We ran GGA-PBEsol on the band of the O-H stretch of weakly hydrogen-bonded OH bonded to Si (the higher in wavenumber of 2 such; 3 modes per cell) at the reacting site before the step O-H* + SiMe3Cl → O-SiMe2Cl* + CH4 on α-cristobalite SiO2(101) with 4.9 single silanols per nm² (1.6 nm² cell) and found that its mean length of the stretching bonds is 0.979 Å.